Calculated properties

At the r2SCAN+rVV10 level, KAl₄O₂N₃ (space group P4̄m2, tetragonal) shows a net magnetic moment μ of 0.00 μB per atom. At the hybrid DFT (HSE06) level, MgCuAl2GeAs3S2 (space group C222) shows a calculated smallest valence-to-conduction band separation at the same k-point of 1.37 eV. According to hybrid DFT (HSE06), NaDyTe₂ (space group R3̄m, rhombohedral) (remark: 4f levels left out) has a calculated electronic band gap of 1.77 eV. According to DFT (r2SCAN), Ba₃Sr₄Ge₁₃ (space group P2₁/m, monoclinic) has a shear modulus of 27 GPa and a tensile modulus of 66 GPa.